## the gas-phase protolysis Ir(MeCp)(chd) + HCOOH → Ir(HCOO)(chd) + MeCpH, MeCpH: 1-methylcyclopentadiene, chd: 1,3-cyclohexadiene
ωB97X-D3(BJ) results
activation entropy at 298 K and 1 bar (from separated reactants, singlet path): -170.6 J/(mol K)
zero-point contribution to the activation enthalpy (from separated reactants, singlet path): -12.4 kJ/mol

## tetragonal WSi2 (I4/mmm, No. 139), (103) cleavage, C11b structure
r²SCAN results
remark: this method missed its lab check; leaves out plastic flow and lattice trapping
Griffith mode-I fracture toughness: 1.63 MPa m^0.5

## CCHC adsorbed on Rh(111) with a precoverage of 4.0 CH3C nm⁻², 1.01 nm² cell
rev-vdW-DF2 results
remark: this method missed its lab check on clean surfaces
formation energy (against CH4(g) and H2(g)): 3.94 eV
change in adsorption energy from the clean surface (positive if weaker): 0.08 eV

## elementary step cyclo[CCH(O)CHCHCHCH]* + O* -> cyclo[CCCH(O)CHCHCH]* + OH* on the Ru(10-11) surface
optB88-vdW//rev-vdW-DF2 results
remark: the same calculation in rev-vdW-DF2 missed its lab check
activation barrier from the separately adsorbed reactants: 1.59 eV

## single gas-phase pair of neutral Mg and Cu atoms, lowest electronic state found, head-on collision, by centre-of-mass energy
scalar-relativistic CCSD(T) results
remark: not checked against measurements
distance of closest approach (at 1000 eV): 0.4402 Å
distance of closest approach (at 3000 eV): 0.2909 Å

## hydroxylated monoclinic HfO2(-111) surface (2.3 terminal OH/nm², 2.3 bridging OH/nm²), C atom (bonded to 3 H and Si; one of 6 alike) of intact adsorbed SiMe3(NHSiMe3), coverage 0.76 per nm²
HSE06 ΔSCF on r2SCAN+rVV10 geometries results
remark: not checked against measurements
core-level C 1s binding-energy shift (relative to C bonded to 3 H and Si in gaseous SiMe3(NHSiMe3)): -0.20 eV

## 4H-SiC, interstitial titanium, 4H polytype, charge 0, spin 1, about Cs symmetry, nucleus: Si with 4 C at 1.86 to 1.98 Å and 1 Ti at 2.45 Å, 2.45 Å from the atom with the most spin, mean of 2 alike
HSE06 results
remark: the ground state is unsure; the isotropic part lacks core polarization
principal ²⁹Si hyperfine value (smallest in size): 12.4 MHz
principal ²⁹Si hyperfine value (middle in size): 13.2 MHz
principal ²⁹Si hyperfine value (largest in size): 15.2 MHz

## aqueous-phase conversion of [WO2F3(H2O)]⁻ to [WO2F3(OH)]²⁻ with release of H⁺
r2SCAN-D4/SMD//B3LYP-D4 with 12 explicit outer waters results
remark: the same calculation in ωB97M-V/SMD missed its lab check; the method's mean absolute error on like measurements is 2.6 log units
pKa at 25 °C: 4.2

## cubic Y2O3 (Ia-3), Al on Y's site, in its lowest form at each charge
HSE06 results
remark: the supercell may bias an open shell's anisotropy; unreliable, as a carrier is only weakly bound; not checked against measurements
change in formation energy at a hydrostatic volume change of -1.5% (charge -1, Fermi level at the valence band top): -141 meV
change in formation energy at a hydrostatic volume change of +1.5% (charge -1, Fermi level at the valence band top): 129 meV
change in formation energy at -2% biaxial strain in the (001) plane in the most favourable orientation (charge -1, Fermi level at the valence band top): -256 meV
change in formation energy at +2% biaxial strain in the (001) plane in the most favourable orientation (charge -1, Fermi level at the valence band top): 78 meV
change in formation energy at -1% strain under uniaxial stress along [110] in the most favourable orientation (charge -1, Fermi level at the valence band top): -68 meV
change in formation energy at +1% strain under uniaxial stress along [110] in the most favourable orientation (charge -1, Fermi level at the valence band top): -11 meV

## aqueous oxidation of the Si-Si bond of Si(SiH3)(PH2)(OH)-SiH3 (a cluster model of silicon with phosphorus) by HO2⁻, 3 further explicit waters, etchant at 1 mol/L, multistep oxidation
ωB97M-V/C-PCM//B3LYP-D4 results
remark: this method missed its lab check
Gibbs energy barrier at 25 °C (largest rise from the reactants or any minimum reached first): 32.6 kJ/mol
log10 of the Eyring rate per bond in s⁻¹ (25 °C, 1 mol/L of etchant): 7.1

## amorphous In-Ga-Zn oxide (In:Ga:Zn = 1:4:1), Ga atom (bonded to 4 O; 3.95 Å from the defect) at an O vacancy (charge 0; the missing O was bonded to 1 In and 2 Ga; nearest metals Ga at 1.6 Å, Ga at 1.7 Å, In at 2.0 Å, Ga at 3.0 Å and Ga at 3.3 Å)
HSE06 on r2SCAN geometries results
remark: such values missed their lab check; a learned potential made the glass
quadrupole coupling C_Q of ⁷¹Ga: 18.5 MHz

## Se vacancy with added F near the interface of amorphous HfO2 on monolayer WSe2, 1.6 Å into the monolayer WSe2 from interface 1
TASK results
remark: one site in one model; includes a wider rearrangement of the stack; its depth differs with its charge; the same calculation in HSE06 missed its lab check
transition level above valence band of monolayer WSe2 (+1/-1): 0.27 eV

## O adsorbed on free-standing single-layer SnO
dielectric-dependent range-separated hybrid r2SCAN results
remark: one charge is never the lowest in HSE06 (negative U); such values missed their lab check
transition level above valence band (+2/+1): 1.41 eV
transition level below conduction band (+2/+1): 4.21 eV
transition level relative to the vacuum level (+2/+1): -5.64 eV
transition level above valence band (+1/0): 1.40 eV
transition level below conduction band (+1/0): 4.22 eV
transition level relative to the vacuum level (+1/0): -5.65 eV

## saturated AlN(10-10) with one Al–NH2 bond per topmost Al and one N–H bond per topmost N, band of the rock of CH3 bonded to N (mixed with the rock of CH3 bonded to C; the highest in wavenumber of 3 such; 3 modes per cell) at the reacting site after the step N-H* + Hf(NEtMe)4 → N-Hf(NEtMe)3* + HNEtMe, 0.9 nm² cell
r2SCAN+rVV10 results
remark: noisy force constants; the product may have lower forms
harmonic wavenumber (intensity-weighted mean): 1233 cm-1

## oxygen interstitial (O_i) in a-In-Ga-Zn-O with In:Ga:Zn = 1:2:1, at a site where it rests at charge 0 as a peroxide ion, with O bonded to Zn at 2.04 Å, Zn at 2.04 Å, Zn at 2.05 Å, and O bonded to Ga at 2.01 Å, In at 2.20 Å
HSE06 results
remark: a learned potential made the glass; not checked against measurements, and a related check on crystals missed; a single hole may be bound too weakly; one site in one model
transition level below conduction band (0/-1): 0.62 eV
transition level above valence band (0/-1): 2.08 eV

## non-crystalline In–Ga–Zn oxide with [In]:[Ga]:[Zn] = 2:3:1, O atom (bonded to 3 Ga; 2.93 Å from the defect) at interstitial H (charge -1; as H on metal; nearest metals Ga at 1.8 Å, In at 2.0 Å, Ga at 2.8 Å, Ga at 3.0 Å and Ga at 3.2 Å)
r²SCAN results
remark: not checked against measurements; a learned potential made the glass; usually not the lowest form at this charge; without the cell's charged background, about 0.2 eV higher per unit of positive charge; with the core hole its sign may differ
initial-state O 1s binding-energy shift (relative to its element's mean in the defect-free film): -0.08 eV
initial-state O 1s binding-energy shift (relative to the same atom without the defect): -0.04 eV